DFT results

Compound & Symmetry & Functional & Remark & Bulk modulus [GPa] \\
\hline
BaCaCoN2 & C2/m & PET-OMat-S (machine-learned potential) & - & 56 \\
monoclinic Zn$_{12}$CoMg & C2/m & DFT (PBEsol) & - & 95 \\
rhombohedral SnZrHfS$_6$ & R3 & SevenNet-l3i5+D3(BJ) (machine-learned potential) & - & 42 \\
cubic GaRhSb & F$\bar{4}$3m & PET-OMat-S (machine-learned potential) & - & 104 \\
Sc2BiTe & C2/m & DFT (PBEsol) & - & 67 \\
rhombohedral NbRbCl$_6$ & R$\bar{3}$ & PET-OMAD-S (machine-learned potential) & - & 9 \\
TaMo8 & I4/mmm & SevenNet-0 (machine-learned potential) & - & 236 \\
triclinic GaNi$_4$V & P$\bar{1}$ & DFT (PBEsol) & doubtful: it relaxed to a cell whose proportions differ from the given one's by over 8% & 214 \\
monoclinic K$_5$H$_3$F$_2$ & C2/m & SevenNet-0+D3(BJ) (machine-learned potential) & - & 25 \\
RuCd6 & Fm-3m & PET-OMat-S (machine-learned potential) & - & 76 \\
rhombohedral AuCs$_5$As$_2$ & R$\bar{3}$m & DFT (PBEsol) & - & 17 \\
rhombohedral Cd$_2$AlGa$_6$Pd$_6$ & R$\bar{3}$ & MACE-MPA-0 (machine-learned potential) & - & 92 \\
BaTiBi3 & P63/mmc & DFT (PBEsol) & - & 47 \\
RuOsTe4 & P2/m & DFT (PBEsol) & - & 129 \\
cubic RhRuZrHf & F$\bar{4}$3m & DFT (PBEsol) & - & 196 \\
InBi4Te7 & P-3m1 & GFN1-xTB (tight binding) & - & 75 \\
triclinic Bi$_3$Ca$_3$As$_2$PSeS$_2$ & P1 & HSE06 hybrid DFT & - & 53 \\
orthorhombic Ga$_4$PdPtSc$_2$ & Amm2 & DFT (PBEsol) & - & 126 \\
tetragonal PdPtCo$_2$ & P4/mmm & DFT (PBEsol) & - & 232 \\
monoclinic Sr$_{6}$LiMgIn$_{4}$ & C2/m & r2SCAN meta-GGA & - & 26 \\
orthorhombic RhCoVNb$_5$ & Pmm2 & PET-OMat-S (machine-learned potential) & - & 193 \\
hexagonal AlRuZr & P$\bar{6}$2m & DFT (PBEsol) & - & 164 \\
tetragonal AgSc$_3$Mg$_2$ & P4/mmm & HSE12s & - & 60 \\
trigonal ZrIn$_2$F$_6$ & P$\bar{3}$m1 & rVV10 & - & 21 \\